{"compound": "4H-SiC", "space_group": "P6₃mc, #186", "system": "zirconium-on-silicon substitution, polytype 4H, quasicubic silicon lattice site, 1×10^20 charge-neutral defects per cm³", "method": "r2SCAN + T-matrix and Boltzmann transport", "remark": "this method missed its lab check", "mean defect scattering rate of 2 THz phonons [ns⁻¹]": 1.0, "mean defect scattering rate of 3 THz phonons [ns⁻¹]": 11, "mean defect scattering rate of 4 THz phonons [ns⁻¹]": 250, "mean defect scattering rate of 6 THz phonons [ns⁻¹]": 150, "mean defect scattering rate of 8 THz phonons [ns⁻¹]": 87, "mean defect scattering rate of 12 THz phonons [ns⁻¹]": 71}
{"compound": "beta-Ga₂O₃", "system": "oxygen vacancies, 1 × 10²⁶ m⁻³ uncharged defects on triply coordinated O sites with two tetrahedrally coordinated Ga neighbors", "method": "PBEsol (partly with r2SCAN force constants) + T-matrix and Boltzmann transport", "remark": "the same calculation in r2SCAN missed its lab check; a lower structure may have been missed; this charge state may not be the stable one", "mean defect scattering rate of 1.5 THz phonons [ns⁻¹]": 0.97, "mean defect scattering rate of 2 THz phonons [ns⁻¹]": 4.0, "mean defect scattering rate of 3 THz phonons [ns⁻¹]": 43, "mean defect scattering rate of 4 THz phonons [ns⁻¹]": 44, "mean defect scattering rate of 6 THz phonons [ns⁻¹]": 74}
{"compound": "MgO", "system": "bismuth-on-magnesium substitution, q = +1, n_def = 1 × 10²⁰ cm⁻³, no scattering by free carriers", "method": "r2SCAN + T-matrix and Boltzmann transport", "remark": "this method missed its lab check on dopants that give free carriers; the defect's scattering is probably a little low", "mean defect scattering rate of 2 THz phonons [ns⁻¹]": 10, "mean defect scattering rate of 3 THz phonons [ns⁻¹]": 350, "mean defect scattering rate of 4 THz phonons [ns⁻¹]": 230, "mean defect scattering rate of 6 THz phonons [ns⁻¹]": 90, "mean defect scattering rate of 8 THz phonons [ns⁻¹]": 150, "mean defect scattering rate of 12 THz phonons [ns⁻¹]": 220}
{"compound": "ZnInGaO4", "space_group": "R3m", "system": "Sb on Zn's site, ordered model, charge +3, no free-carrier scattering, 1e20 defects/cm³", "method": "PBEsol (partly with r2SCAN force constants) + T-matrix and Boltzmann transport", "remark": "the same calculation in r2SCAN missed its lab check on dopants that give free carriers; the defect's scattering is probably a little low; the real, disordered material conducts heat much less well", "mean defect scattering rate of 0.5 THz phonons [ns⁻¹]": 0.077, "mean defect scattering rate of 1 THz phonons [ns⁻¹]": 1.3, "mean defect scattering rate of 1.5 THz phonons [ns⁻¹]": 8.7, "mean defect scattering rate of 2 THz phonons [ns⁻¹]": 70, "mean defect scattering rate of 3 THz phonons [ns⁻¹]": 84, "mean defect scattering rate of 4 THz phonons [ns⁻¹]": 100}
{"compound": "alpha-Al₂O₃", "space_group": "R3̄c, #167", "system": "germanium-on-aluminum substitution, q = -3, Ge relaxed off-site, no electron–phonon scattering, defect density 1e20 cm⁻³", "method": "r2SCAN + T-matrix and Boltzmann transport", "remark": "this method missed its lab check on dopants that give free carriers; the defect's scattering is probably a little low", "mean defect scattering rate of 2 THz phonons [ns⁻¹]": 5.9, "mean defect scattering rate of 3 THz phonons [ns⁻¹]": 240, "mean defect scattering rate of 4 THz phonons [ns⁻¹]": 310, "mean defect scattering rate of 6 THz phonons [ns⁻¹]": 370, "mean defect scattering rate of 8 THz phonons [ns⁻¹]": 280, "mean defect scattering rate of 12 THz phonons [ns⁻¹]": 300}
{"compound": "zinc-blende GeSi", "space_group": "F-43m", "system": "In on Ge's site, ordered model, charge -1, no free-carrier scattering, 1e20 defects/cm³", "method": "PBEsol (partly with r2SCAN force constants) + T-matrix and Boltzmann transport", "remark": "the same calculation in r2SCAN missed its lab check on dopants that give free carriers; the real, disordered material conducts heat much less well", "mean defect scattering rate of 0.5 THz phonons [ns⁻¹]": 0.0099, "mean defect scattering rate of 1 THz phonons [ns⁻¹]": 0.21, "mean defect scattering rate of 1.5 THz phonons [ns⁻¹]": 2.5, "mean defect scattering rate of 2 THz phonons [ns⁻¹]": 92, "mean defect scattering rate of 3 THz phonons [ns⁻¹]": 52, "mean defect scattering rate of 4 THz phonons [ns⁻¹]": 49}
{"compound": "diamond cubic Si", "space_group": "Fd-3m", "system": "interstitial Ag, charge +1, no free-carrier scattering, 1e20 defects/cm³", "method": "r2SCAN + T-matrix and Boltzmann transport", "remark": "this method missed its lab check on dopants that give free carriers", "mean defect scattering rate of 1 THz phonons [ns⁻¹]": 0.80, "mean defect scattering rate of 1.5 THz phonons [ns⁻¹]": 13, "mean defect scattering rate of 2 THz phonons [ns⁻¹]": 720, "mean defect scattering rate of 3 THz phonons [ns⁻¹]": 42, "mean defect scattering rate of 4 THz phonons [ns⁻¹]": 76, "mean defect scattering rate of 6 THz phonons [ns⁻¹]": 120}
{"compound": "InP", "system": "carbon-on-phosphorus substitution, q = -1, n_def = 1 × 10²⁰ cm⁻³, no scattering by free carriers", "method": "r2SCAN + T-matrix and Boltzmann transport", "remark": "this method missed its lab check on dopants that give free carriers; the defect's scattering is probably a little low", "mean defect scattering rate of 0.5 THz phonons [ns⁻¹]": 0.0052, "mean defect scattering rate of 1 THz phonons [ns⁻¹]": 0.20, "mean defect scattering rate of 1.5 THz phonons [ns⁻¹]": 4.1, "mean defect scattering rate of 2 THz phonons [ns⁻¹]": 27, "mean defect scattering rate of 3 THz phonons [ns⁻¹]": 85}
{"compound": "ZnO", "system": "iron-on-zinc substitution, charge state +1, 5 unpaired electrons, free-carrier scattering neglected, defect concentration 1 × 10²⁰ cm⁻³", "method": "HSE06 (partly with r2SCAN force constants) + T-matrix and Boltzmann transport", "remark": "the same calculation in r2SCAN missed its lab check on dopants that give free carriers; the defect's scattering is probably a little low; leaves out scattering by the defect's spin or reorientation", "mean defect scattering rate of 1.5 THz phonons [ns⁻¹]": 0.24, "mean defect scattering rate of 2 THz phonons [ns⁻¹]": 0.80, "mean defect scattering rate of 3 THz phonons [ns⁻¹]": 7.0, "mean defect scattering rate of 4 THz phonons [ns⁻¹]": 16}
{"compound": "cubic BAs", "space_group": "F4̄3m, #216", "system": "sulfur-on-arsenic substitution, q = +1, n_def = 1 × 10²⁰ cm⁻³, no scattering by free carriers", "method": "HSE06 (partly with r2SCAN force constants) + T-matrix and Boltzmann transport", "remark": "the same calculation in r2SCAN missed its lab check on dopants that give free carriers", "mean defect scattering rate of 1.5 THz phonons [ns⁻¹]": 0.075, "mean defect scattering rate of 2 THz phonons [ns⁻¹]": 0.24, "mean defect scattering rate of 3 THz phonons [ns⁻¹]": 1.2, "mean defect scattering rate of 4 THz phonons [ns⁻¹]": 4.9, "mean defect scattering rate of 6 THz phonons [ns⁻¹]": 34, "mean defect scattering rate of 8 THz phonons [ns⁻¹]": 55}
{"compound": "GaAs", "system": "phosphorus in an interstitial position, q = +1, n_def = 1 × 10²⁰ cm⁻³, no scattering by free carriers", "method": "PBEsol (partly with r2SCAN force constants) + T-matrix and Boltzmann transport", "remark": "the same calculation in r2SCAN missed its lab check on dopants that give free carriers; the defect's scattering is probably a little low; from a small supercell, whose images affect the defect strongly", "mean defect scattering rate of 0.5 THz phonons [ns⁻¹]": 0.77, "mean defect scattering rate of 1 THz phonons [ns⁻¹]": 70, "mean defect scattering rate of 1.5 THz phonons [ns⁻¹]": 63, "mean defect scattering rate of 2 THz phonons [ns⁻¹]": 78, "mean defect scattering rate of 3 THz phonons [ns⁻¹]": 68, "mean defect scattering rate of 4 THz phonons [ns⁻¹]": 69}
{"compound": "AlN", "system": "carbon in an interstitial position, q = +2, n_def = 1 × 10²⁰ cm⁻³, no scattering by free carriers", "method": "r2SCAN + T-matrix and Boltzmann transport", "remark": "this method missed its lab check on dopants that give free carriers; the defect's scattering is probably a little low", "mean defect scattering rate of 2 THz phonons [ns⁻¹]": 3.1, "mean defect scattering rate of 3 THz phonons [ns⁻¹]": 39, "mean defect scattering rate of 4 THz phonons [ns⁻¹]": 260, "mean defect scattering rate of 6 THz phonons [ns⁻¹]": 190, "mean defect scattering rate of 8 THz phonons [ns⁻¹]": 160, "mean defect scattering rate of 12 THz phonons [ns⁻¹]": 140}